## MoW3O12 (space group I4mm), +2.4% uniaxial deformation along [100], cell otherwise fixed
DFT-PBEsol results
remark: doubtful
imaginary part of the refractive index at 589 nm: 0.505

## La2FeCoO6 (space group R-3)
DFT (LDA) results
net spin moment: 0.50 μB/atom

## Ga2Al4P5As (space group Cm), +3% biaxial strain in the (001) plane
PET-OMAD-S+D3(BJ) (machine-learned potential) results
energy difference ΔE with respect to the unstrained lattice: 15.10 meV per atom
mean biaxial stress (tension positive): 3.933 GPa

## PdZrBa2O6 (space group Fm-3m)
DFT-HSE06 results
calculated minimum direct band gap: 2.875 eV

## SnInMgSb (space group P4mm), +0.75% axial strain in the [001] direction
r2SCAN-L results
remark: doubtful
average DOS within approximately ±0.2 eV of the Fermi level: 0.386 states/eV per atom
average Fermi velocity: 8.946 10⁵ m/s

## AgPd2RhMg4 (space group R-3m)
SevenNet-0 (machine-learned potential) results
Voigt–Reuss–Hill shear modulus: 23.25 GPa
Young's modulus (Voigt–Reuss–Hill average): 64.33 GPa
single-crystal elastic constant C11: 133.0 GPa
single-crystal elastic constant C12: 75.38 GPa
single-crystal elastic constant C13: 64.75 GPa
single-crystal elastic constant C33: 152.2 GPa

## Mo2Co4ZrTa (space group P-4m2)
r2SCAN-L results
remark: doubtful: it includes the strain energy of another functional's geometry
ΔEf: 0.21 eV per atom

## InCoZrMg (space group F-43m)
rev-vdW-DF2+SOC results
hole effective mass (harmonic mean over directions): 1.117 m₀

## pyrochlore Sn2La2O7
PET-OMAD-S (machine-learned potential) results
atomic volume: 14.0 Å³ per atom

## V2FeS6 (space group C2/m), +1% axial strain in the [010] direction
rev-vdW-DF2 results
atomic volume: 16.9 Å³ per atom

## C22H10Cl4N2 (space group P-1)
PBEsol+D3(BJ) results
effective mass of electrons: 2.56 m₀

## Mo3WTe8 (space group Imm2), +1.5% biaxial strain in the (010) plane
r2SCAN+rVV10 results
atomic volume: 26.4 Å³ per atom

## Ag2Mo2O7 (space group P-1)
DFT-HSE06 results
remark: doubtful: the cell may not be fully relaxed
Voigt–Reuss–Hill shear modulus: 10.81 GPa
Young's modulus (Voigt–Reuss–Hill average): 29.01 GPa

## Ta3Sn (space group Pm-3n)
r2SCAN-L results
average DOS within approximately ±0.2 eV of the Fermi level: 1.120 states/eV per atom

## Cr2Au5Si (space group Pbam)
HISS results
remark: not the ground state
average DOS within approximately ±0.4 eV of the Fermi level: 0.264 states/eV per atom
spin polarisation of the electronic states near the Fermi level: 5.15 %
largest single-site spin moment (m_max): 3.986 μ_B

## CsCl-type CoSi
DFT (LDA) results
average DOS within approximately ±0.2 eV of the Fermi level: 1.035 states/eV per atom
average Fermi velocity: 2.405 10⁵ m/s
spin polarisation of the electronic states near the Fermi level: -24.42 %
largest single-site spin moment (m_max): 0.181 μ_B